According to PBEsol+DMFT, Fe3Cu (Pmm2) has a largest lasting moment of a d shell in the paramagnet of 1.644 μB, a largest instantaneous moment of a d shell of 2.319 μB and a mass enhancement of the quasiparticles of 3.857.
According to PBEsol+DMFT, Ba2IrPdO6 (No. 225) (at the lattice parameters of Ba2IrNiO6) has a largest lasting moment of a d shell in the paramagnet of 0.296 μB, a largest instantaneous moment of a d shell of 1.177 μB and a mass enhancement of the quasiparticles of 1.063.
At the PBEsol+DMFT level, MnCo3Pt2Ni2 (No. 115) (under an applied pressure of 12 GPa) shows a largest lasting moment of a d shell in the paramagnet of 3.463 μB and a largest instantaneous moment of a d shell of 3.652 μB.
According to PBEsol+DMFT, CuAsSe4 (C2/m) has a largest lasting moment of a d shell in the paramagnet of 0.014 μB, a largest instantaneous moment of a d shell of 0.472 μB and a mass enhancement of the quasiparticles of 1.004.
At the PBEsol+DMFT level, ε-dititanium nitride (No. 136) shows a largest lasting moment of a d shell in the paramagnet of 0.088 μB, a largest instantaneous moment of a d shell of 1.562 μB and a mass enhancement of the quasiparticles of 1.186.
At the PBEsol+DMFT level, Sc2Fe2Al (No. 71) shows a largest lasting moment of a d shell in the paramagnet of 0.836 μB, a largest instantaneous moment of a d shell of 1.948 μB and a mass enhancement of the quasiparticles of 1.838.
According to PBEsol+DMFT, Zr3TiC2Ge2 (P3m1) has a largest lasting moment of a d shell in the paramagnet of 0.066 μB, a largest instantaneous moment of a d shell of 1.548 μB and a mass enhancement of the quasiparticles of 1.029.
According to PBEsol+DMFT, Fe2Pt6CuAg (No. 8) has a largest lasting moment of a d shell in the paramagnet of 2.846 μB and a largest instantaneous moment of a d shell of 2.995 μB.
At the PBEsol+DMFT level, NbW6Al (No. 123) shows a largest lasting moment of a d shell in the paramagnet of 0.000 μB, a largest instantaneous moment of a d shell of 1.691 μB and a mass enhancement of the quasiparticles of 1.007.
At the PBEsol+DMFT level, BaMn2Al2 (No. 139) shows a largest lasting moment of a d shell in the paramagnet of 3.366 μB and a largest instantaneous moment of a d shell of 3.541 μB.
At the PBEsol+DMFT level, NbRhCoCu (No. 216) shows a largest lasting moment of a d shell in the paramagnet of 0.152 μB, a largest instantaneous moment of a d shell of 1.714 μB and a mass enhancement of the quasiparticles of 1.306.
At the PBEsol+DMFT level, MnFe3Al4 (No. 123) shows a largest lasting moment of a d shell in the paramagnet of 2.116 μB and a largest instantaneous moment of a d shell of 2.642 μB.
At the PBEsol+DMFT level, CrNi2Al3 (No. 123) ((001) in-plane biaxial strain of -1%) (remark: not the ground state) shows a largest lasting moment of a d shell in the paramagnet of 2.416 μB and a largest instantaneous moment of a d shell of 2.971 μB.
According to PBEsol+DMFT, NbPt4S6Se4 (P3m1) has a largest lasting moment of a d shell in the paramagnet of 0.233 μB, a largest instantaneous moment of a d shell of 1.704 μB and a mass enhancement of the quasiparticles of 1.162.
At the PBEsol+DMFT level, YNiGeSi (No. 63) shows a largest lasting moment of a d shell in the paramagnet of 0.030 μB, a largest instantaneous moment of a d shell of 0.967 μB and a mass enhancement of the quasiparticles of 1.057.
According to PBEsol+DMFT, FeRh3Al2 (No. 123) ((001) in-plane biaxial strain of -0.8%) has a largest lasting moment of a d shell in the paramagnet of 2.918 μB and a largest instantaneous moment of a d shell of 3.053 μB.
According to PBEsol+DMFT, Mn7Pd9 (I4/mmm) (-1.2% biaxial strain in the (110) plane) (remark: not the ground state) has a largest lasting moment of a d shell in the paramagnet of 4.004 μB and a largest instantaneous moment of a d shell of 4.087 μB.
According to PBEsol+DMFT, V2CrS4Se2 (No. 156) ((0001) in-plane biaxial strain of +2.25%) has a largest lasting moment of a d shell in the paramagnet of 0.533 μB, a largest instantaneous moment of a d shell of 2.065 μB and a mass enhancement of the quasiparticles of 1.540.
At the PBEsol+DMFT level, Fe2Co2Pd3 (No. 160) shows a largest lasting moment of a d shell in the paramagnet of 2.540 μB and a largest instantaneous moment of a d shell of 2.791 μB.
At the PBEsol+DMFT level, Ti3NbAl2 (No. 123) shows a largest lasting moment of a d shell in the paramagnet of 0.250 μB, a largest instantaneous moment of a d shell of 1.748 μB and a mass enhancement of the quasiparticles of 1.183.
According to PBEsol+DMFT, Co2Pt2NiAl (No. 12) (+3% axial strain in the [001] direction) has a largest lasting moment of a d shell in the paramagnet of 1.076 μB, a largest instantaneous moment of a d shell of 1.681 μB and a mass enhancement of the quasiparticles of 2.511.
At the PBEsol+DMFT level, CaFe2Si2 (I4/mmm) (at 2 GPa) shows a largest lasting moment of a d shell in the paramagnet of 1.111 μB, a largest instantaneous moment of a d shell of 1.992 μB and a mass enhancement of the quasiparticles of 2.474.
According to PBEsol+DMFT, YFeB (No. 129) has a largest lasting moment of a d shell in the paramagnet of 0.441 μB, a largest instantaneous moment of a d shell of 1.760 μB and a mass enhancement of the quasiparticles of 1.337.
At the PBEsol+DMFT level, Ti2VSi2 (No. 127) (at the lattice parameters of Hf2VSi2) shows a largest lasting moment of a d shell in the paramagnet of 0.529 μB, a largest instantaneous moment of a d shell of 2.052 μB and a mass enhancement of the quasiparticles of 1.375.
According to PBEsol+DMFT, Mn2N (dimanganese nitride) (No. 136) has a largest lasting moment of a d shell in the paramagnet of 3.153 μB and a largest instantaneous moment of a d shell of 3.457 μB.
According to PBEsol+DMFT, Ti3Fe2Co (No. 8) has a largest lasting moment of a d shell in the paramagnet of 0.969 μB, a largest instantaneous moment of a d shell of 1.994 μB and a mass enhancement of the quasiparticles of 1.843.
At the PBEsol+DMFT level, VMo2C2 (No. 166) shows a largest lasting moment of a d shell in the paramagnet of 0.107 μB, a largest instantaneous moment of a d shell of 1.744 μB and a mass enhancement of the quasiparticles of 1.128.
According to PBEsol+DMFT, Ni3Li3Ga2 (No. 47) has a largest lasting moment of a d shell in the paramagnet of 0.066 μB, a largest instantaneous moment of a d shell of 0.958 μB and a mass enhancement of the quasiparticles of 1.214.
At the PBEsol+DMFT level, Ba2Rh2Zn (Immm) shows a largest lasting moment of a d shell in the paramagnet of 0.017 μB, a largest instantaneous moment of a d shell of 0.950 μB and a mass enhancement of the quasiparticles of 1.055.
According to PBEsol+DMFT, MgCdRh8Zn4Si2 (No. 139) has a largest lasting moment of a d shell in the paramagnet of 0.051 μB, a largest instantaneous moment of a d shell of 1.087 μB and a mass enhancement of the quasiparticles of 1.124.
At the PBEsol+DMFT level, Ru3CoAgAl4 (No. 42) ((001) in-plane biaxial strain of +1.2%) shows a largest lasting moment of a d shell in the paramagnet of 1.473 μB, a largest instantaneous moment of a d shell of 1.814 μB and a mass enhancement of the quasiparticles of 2.258.
According to PBEsol+DMFT, Mn3GeTe4 (No. 121) (at the lattice parameters of Cu3GeTe4) has a largest lasting moment of a d shell in the paramagnet of 4.613 μB and a largest instantaneous moment of a d shell of 4.655 μB.